r2SCAN + spin-orbit coupling predicts that hole transport in ordered Mg₀.₂Hg₀.₈Se [No. 119] (remark: The undoped crystal's own electrons and holes change the coefficient by 10 μV/K or more up to 10¹⁹ per cm³ at 300 K, up to 10²⁰ at 600 K and up to 10²⁰ at 900 K, and the second set's often at heavier doping and lower temperature too. Those values, of which some even have their sign reversed, hang on the gap, and on giving electrons and holes the same relaxation time. r2SCAN can close a real gap. HSE06 gives these bands a gap of 0.32 eV) has a Seebeck coefficient at room temperature and a carrier concentration of 1e+18 cm⁻³ of -54 μV/K, a Seebeck coefficient at room temperature and a carrier concentration of 1e+19 cm⁻³ of 157 μV/K, a Seebeck coefficient at room temperature and a carrier concentration of 1e+20 cm⁻³ of 130 μV/K and a Seebeck coefficient at room temperature and a carrier concentration of 1e+21 cm⁻³ of 43 μV/K.
r2SCAN + spin-orbit coupling predicts that electrons in the conduction band of ordered Ge₀.₁₈₇₅Si₀.₈₁₂₅ [No. 1] (remark: The undoped crystal's own electrons and holes change the coefficient by 10 μV/K or more up to 10¹⁹ per cm³ at 900 K, and the second set's often at heavier doping and lower temperature too. Those values hang on the gap, and on giving electrons and holes the same relaxation time. r2SCAN usually makes a gap too narrow. HSE06 gives these bands a gap of 1.07 eV) has a Seebeck coefficient at room temperature and a carrier concentration of 1e+18 cm⁻³ of -504 μV/K, a Seebeck coefficient at room temperature and a carrier concentration of 1e+19 cm⁻³ of -308 μV/K, a Seebeck coefficient at room temperature and a carrier concentration of 1e+20 cm⁻³ of -128 μV/K and a Seebeck coefficient at room temperature and a carrier concentration of 1e+21 cm⁻³ of -38 μV/K.